1. AlZn<sub>2</sub>Mn<sub>3</sub> (P4/mmm): AM05 average DOS within approximately ±0.2 eV of the Fermi level 0.751 states/eV per atom, spin polarization P close to the Fermi level -49.96 %, maximum spin magnetic moment on a single atom 3.076 μB
2. Ti<sub>2</sub>BC(100) slab (P2<sub>1</sub>/m), 13.1 Å film: DFT (PBEsol) average DOS within approximately ±0.2 eV of the Fermi level 0.290 states/eV per atom
3. gamma-CuTi: DFT-LDA average DOS within approximately ±0.2 eV of the Fermi level 0.600 states/eV per atom, mean Fermi velocity ⟨v<sub>F</sub>⟩ 3.856 10⁵ m/s
4. Fe3Ge (Pm-3m), (111) surface, 4.1 Å film: DFT (PBEsol) average DOS within approximately ±0.2 eV of the Fermi level 1.131 states/eV per atom, maximum spin magnetic moment on a single atom 2.330 μB
5. GaCu<sub>2</sub>Ba(11-20) slab (R-3m), 8.7 Å film: r2SCAN+D3(BJ) average DOS within approximately ±0.2 eV of the Fermi level 0.631 states/eV per atom
6. B33 ZrNi (Cmcm), (001) surface, 6.0 Å film: DFT (PBE) average DOS within approximately ±0.2 eV of the Fermi level 1.107 states/eV per atom
7. ZnBeCaGe<sub>2</sub>(100) slab (P4/nmm), 4.0 Å film: DFT (PBE) average DOS within approximately ±0.2 eV of the Fermi level 0.446 states/eV per atom
8. ordered W<sub>0.5</sub>Mo<sub>0.5</sub>N (Imm2): r2SCAN meta-GGA average DOS within approximately ±0.2 eV of the Fermi level 0.514 states/eV per atom, mean Fermi velocity ⟨v<sub>F</sub>⟩ 5.949 10⁵ m/s
9. Co<sub>2</sub>MoVSi<sub>2</sub>(100) slab (Pmn2<sub>1</sub>), 7.1 Å film: DFT (PBEsol) average DOS within approximately ±0.2 eV of the Fermi level 1.054 states/eV per atom
10. Fe4Ni (I4/m), (110) surface, 13.3 Å film: r2SCAN meta-GGA average DOS within approximately ±0.2 eV of the Fermi level 0.763 states/eV per atom, spin polarization P close to the Fermi level -68.20 %, maximum spin magnetic moment on a single atom 3.151 μB
11. rock-salt SnP (Fm-3m): revPBE average DOS within approximately ±0.2 eV of the Fermi level 0.331 states/eV per atom, mean Fermi velocity ⟨v<sub>F</sub>⟩ 13.47 10⁵ m/s
12. TaSe<sub>2</sub> (P6<sub>3</sub>/mmc), two-dimensional structure, 4 layers: DFT-LDA average DOS within approximately ±0.2 eV of the Fermi level 0.787 states/eV per atom
13. ordered InP<sub>0.5</sub>Sb<sub>0.5</sub> (R3m): DFT (PBEsol) (remark: doubtful) average DOS within approximately ±0.2 eV of the Fermi level 0.052 states/eV per atom
14. Sn(100) slab (Imma), 11.5 Å film: DFT (PBE) (remark: doubtful: the k-mesh, or the interpolation on it, may be too coarse) average DOS within approximately ±0.2 eV of the Fermi level 0.455 states/eV per atom
15. PdPtGe2 (Pmn21): DFT (PBEsol) average DOS within approximately ±0.2 eV of the Fermi level 0.255 states/eV per atom
16. FeLiO<sub>2</sub>(11-20) slab (R-3m), 8.4 Å film: r2SCAN meta-GGA average DOS within approximately ±0.2 eV of the Fermi level 0.419 states/eV per atom, spin polarization P close to the Fermi level 25.75 %, maximum spin magnetic moment on a single atom 3.602 μB
17. rock-salt ZrN(001) slab (Fm-3m), 6.8 Å film: DFT (PBEsol) average DOS within approximately ±0.2 eV of the Fermi level 0.319 states/eV per atom
18. CaN<sub>2</sub>(100) slab (I4/mmm), 3.5 Å film: DFT (PBEsol) average DOS within approximately ±0.2 eV of the Fermi level 0.475 states/eV per atom
19. Co<sub>2</sub>WHfSi<sub>2</sub>(010) slab (Pmc2<sub>1</sub>), 21.2 Å film: DFT (PBE) average DOS within approximately ±0.2 eV of the Fermi level 0.583 states/eV per atom
20. Sn<sub>2</sub>SiC (R3m): DFT-LDA average DOS within approximately ±0.2 eV of the Fermi level 0.218 states/eV per atom, mean Fermi velocity ⟨v<sub>F</sub>⟩ 3.797 10⁵ m/s
21. CoPd (R-3m), (10-10) surface, 5.4 Å film: DFT (PBE) average DOS within approximately ±0.2 eV of the Fermi level 1.207 states/eV per atom, spin polarization P close to the Fermi level -74.66 %, maximum spin magnetic moment on a single atom 2.003 μB
22. WMo2 (Fmmm), (001) surface, 20.0 Å film: DFT (PBE) average DOS within approximately ±0.2 eV of the Fermi level 0.716 states/eV per atom
23. MnFe2Ni (Pmmm): DFT (PBE) (remark: doubtful) average DOS within approximately ±0.2 eV of the Fermi level 0.926 states/eV per atom, mean Fermi velocity ⟨v<sub>F</sub>⟩ 2.940 10⁵ m/s, spin polarization P close to the Fermi level -14.72 %, maximum spin magnetic moment on a single atom 2.185 μB
24. B2 ScRu (Pm-3m), (110) surface, 9.1 Å film: DFT (PBE) average DOS within approximately ±0.2 eV of the Fermi level 1.002 states/eV per atom